Computed values

PBEsol at r2SCAN's lattice gives the N–Ge complex (N_{i}–Ge_{Si}) in Si (silicon) (charge +1, Cs symmetry, local vibrational mode: the 2nd highest of 2) a harmonic frequency calculated in the 64-atom host supercell with one k-point of 826 cm-1.